Simulation summary

Crystal	Space group	Method	Result	experiment
Rb3Ba2USe6	C2/m	r2SCAN+rVV10	electron effective mass for density of states calculations 6.0 m₀; N$_{c}$ at room temperature 3.7e+20 cm^-3; energy offset of the next same-spin conduction band 0.01 eV; density-of-states mass m$_{d}$* for holes 20 m₀; effective density of states in the valence band at room temperature 2.2e+21 cm^-3; energy offset ΔE to the next same-spin valence band 0.11 eV	-
Be1 Cd1 Te2	Pna2$_{1}$	r2SCAN+rVV10	electron effective mass for density of states calculations 1.2 m₀; N$_{c}$ at room temperature 3.2e+19 cm^-3; ΔE to next CB 0.01 eV; effective hole mass 0.67 m₀; density-of-states mass m$_{d}$* for holes 0.87 m₀; effective density of states in the valence band at room temperature 2.1e+19 cm^-3	-
RbNaAgSb	P21/m	r2SCAN+rVV10	electron effective mass for density of states calculations 0.43 m₀; N$_{c}$ at room temperature 7e+18 cm^-3; ΔE to next CB 0.72 eV; effective hole mass 1.1 m₀; density-of-states mass m$_{d}$* for holes 1.2 m₀; effective density of states in the valence band at room temperature 3.5e+19 cm^-3	-
C$_{5}$H$_{9}$NO$_{3}$S	P$\bar{1}$	r2SCAN+rVV10	electron effective mass for density of states calculations 5.8 m₀; N$_{c}$ at room temperature 3.5e+20 cm^-3; ΔE to next CB 0.00 eV; effective hole mass 11 m₀; density-of-states mass m$_{d}$* for holes 7.5 m₀; effective density of states in the valence band at room temperature 5.2e+20 cm^-3	-
As1 Bi1 Cs4 K2	P$\bar{6}$m2	r2SCAN+rVV10	electron effective mass for density of states calculations 0.18 m₀; N$_{c}$ at room temperature 1.9e+18 cm^-3; ΔE to next CB 1.60 eV; effective hole mass 2.2 m₀; density-of-states mass m$_{d}$* for holes 4.3 m₀; effective density of states in the valence band at room temperature 2.3e+20 cm^-3	-
H7 K4 O18 P4 Ru2	P2$_{1}$/c	r2SCAN	electron effective mass for density of states calculations 16 m₀; N$_{c}$ at room temperature 1.6e+21 cm^-3; energy offset of the next same-spin conduction band 0.00 eV; energy offset to the CBM of the other spin channel 1.53 eV; density-of-states mass m$_{d}$* for holes 16 m₀; effective density of states in the valence band at room temperature 1.6e+21 cm^-3	-
praseodymium oxide iodide	P4/nmm	r2SCAN+rVV10	electron effective mass for density of states calculations 4.3 m₀; N$_{c}$ at room temperature 2.2e+20 cm^-3; ΔE to next CB 0.00 eV; effective hole mass 1.1 m₀; density-of-states mass m$_{d}$* for holes 3.9 m₀; effective density of states in the valence band at room temperature 1.9e+20 cm^-3	-
Ag1 Au1 Ga2 Se4	I$\bar{4}$	r2SCAN+rVV10	electron effective mass for density of states calculations 0.053 m₀; N$_{c}$ at room temperature 3.1e+17 cm^-3; ΔE to next CB 2.16 eV; effective hole mass 0.40 m₀; density-of-states mass m$_{d}$* for holes 0.53 m₀; effective density of states in the valence band at room temperature 9.8e+18 cm^-3	-
double perovskite strontium yttrium ruthenate	-	r2SCAN	electron effective mass for density of states calculations 2.0 m₀; N$_{c}$ at room temperature 6.9e+19 cm^-3; energy offset of the next same-spin conduction band 0.35 eV; effective hole mass 3.4 m₀; density-of-states mass m$_{d}$* for holes 4.8 m₀; effective density of states in the valence band at room temperature 2.6e+20 cm^-3	-
Cl5 Cu1 Rb1 Y1	C2/c	r2SCAN+rVV10	electron effective mass for density of states calculations 1.1 m₀; N$_{c}$ at room temperature 2.9e+19 cm^-3; ΔE to next CB 0.34 eV; effective hole mass 10 m₀; density-of-states mass m$_{d}$* for holes 9.2 m₀; effective density of states in the valence band at room temperature 7e+20 cm^-3	-
F2 Mg1 Mn2 O8 P2	P1	r2SCAN+U	electron effective mass for density of states calculations 7.0 m₀; N$_{c}$ at room temperature 4.7e+20 cm^-3; energy offset of the next same-spin conduction band 0.06 eV; energy offset to the CBM of the other spin channel 2.04 eV; effective hole mass 5.0 m₀; density-of-states mass m$_{d}$* for holes 6.1 m₀	-
C$_{12}$H$_{8}$ClNO$_{5}$S	P$\bar{1}$	r2SCAN+rVV10	electron effective mass for density of states calculations 8.0 m₀; N$_{c}$ at room temperature 5.6e+20 cm^-3; ΔE to next CB 0.07 eV; effective hole mass 8.3 m₀; density-of-states mass m$_{d}$* for holes 6.1 m₀; effective density of states in the valence band at room temperature 3.8e+20 cm^-3	-
titanium(III) orthophosphate	Pnma	r2SCAN+U	electron effective mass for density of states calculations 4.5 m₀; N$_{c}$ at room temperature 2.4e+20 cm^-3; energy offset of the next same-spin conduction band 0.00 eV; energy offset to the CBM of the other spin channel 0.66 eV; effective hole mass 7.9 m₀; density-of-states mass m$_{d}$* for holes 15 m₀	-
Cu1 O12 Ru2 Sr6	C2/m	r2SCAN	electron effective mass for density of states calculations 26 m₀; N$_{c}$ at room temperature 3.4e+21 cm^-3; energy offset of the next same-spin conduction band 0.00 eV; effective hole mass 4.3 m₀; density-of-states mass m$_{d}$* for holes 7.0 m₀; effective density of states in the valence band at room temperature 4.6e+20 cm^-3	-
beta-zinc pyrovanadate	-	r2SCAN	electron effective mass for density of states calculations 2.3 m₀; N$_{c}$ at room temperature 8.8e+19 cm^-3; ΔE to next CB 0.16 eV; effective hole mass 2.1 m₀; density-of-states mass m$_{d}$* for holes 3.0 m₀; effective density of states in the valence band at room temperature 1.3e+20 cm^-3	-
Ba1 F8 Na2 W1	P$\bar{1}$	r2SCAN+U	electron effective mass for density of states calculations 25 m₀; N$_{c}$ at room temperature 3.2e+21 cm^-3; energy offset of the next same-spin conduction band 0.98 eV; density-of-states mass m$_{d}$* for holes 27 m₀; effective density of states in the valence band at room temperature 3.5e+21 cm^-3; energy offset ΔE to the next same-spin valence band 0.24 eV	-
As1 O5 W1	C2/c	r2SCAN+U	electron effective mass for density of states calculations 1.6 m₀; N$_{c}$ at room temperature 4.9e+19 cm^-3; energy offset of the next same-spin conduction band 0.15 eV; effective hole mass 5.5 m₀; density-of-states mass m$_{d}$* for holes 11 m₀; effective density of states in the valence band at room temperature 9.3e+20 cm^-3	-
Tl2AgCrCl6	C2/m	r2SCAN+U+rVV10	electron effective mass for density of states calculations 1.7 m₀; N$_{c}$ at room temperature 5.7e+19 cm^-3; energy offset of the next same-spin conduction band 0.45 eV; effective hole mass 1.6 m₀; density-of-states mass m$_{d}$* for holes 3.4 m₀; effective density of states in the valence band at room temperature 1.6e+20 cm^-3	-
Tl2(SeH)Cl	P21/m	r2SCAN+rVV10	electron effective mass for density of states calculations 0.48 m₀; N$_{c}$ at room temperature 8.3e+18 cm^-3; ΔE to next CB 0.63 eV; effective hole mass 0.55 m₀; density-of-states mass m$_{d}$* for holes 1.0 m₀; effective density of states in the valence band at room temperature 2.5e+19 cm^-3	-
O2 Rb3 Tl1	Pmmn	r2SCAN+rVV10	electron effective mass for density of states calculations 3.4 m₀; N$_{c}$ at room temperature 1.6e+20 cm^-3; ΔE to next CB 0.00 eV; effective hole mass 4.2 m₀; density-of-states mass m$_{d}$* for holes 9.9 m₀; effective density of states in the valence band at room temperature 7.8e+20 cm^-3	-
Ag1 Ba1 F7 Fe1	Cc	r2SCAN+U	electron effective mass for density of states calculations 19 m₀; N$_{c}$ at room temperature 2e+21 cm^-3; energy offset of the next same-spin conduction band 0.00 eV; density-of-states mass m$_{d}$* for holes 22 m₀; effective density of states in the valence band at room temperature 2.6e+21 cm^-3; energy offset ΔE to the next same-spin valence band 0.00 eV	-
Na2 Pb3 Te6 U1	C2/m	r2SCAN+rVV10	electron effective mass for density of states calculations 10 m₀; N$_{c}$ at room temperature 8e+20 cm^-3; energy offset of the next same-spin conduction band 0.03 eV; effective hole mass 0.56 m₀; density-of-states mass m$_{d}$* for holes 0.52 m₀; effective density of states in the valence band at room temperature 9.4e+18 cm^-3	-
ZnSe	P42/mnm	r2SCAN	electron effective mass for density of states calculations 0.14 m₀; N$_{c}$ at room temperature 1.3e+18 cm^-3; ΔE to next CB 1.19 eV; effective hole mass 1.1 m₀; density-of-states mass m$_{d}$* for holes 2.0 m₀; effective density of states in the valence band at room temperature 7e+19 cm^-3	ZnSe (zincblende, F-43m): hole mass 0.6 m_e
Np2Zr2O5Se2	I4/mmm	r2SCAN	electron effective mass for density of states calculations 1.4 m₀; N$_{c}$ at room temperature 4.2e+19 cm^-3; energy offset of the next same-spin conduction band 0.02 eV; energy offset to the CBM of the other spin channel 0.11 eV; effective hole mass 4.3 m₀; density-of-states mass m$_{d}$* for holes 4.1 m₀	-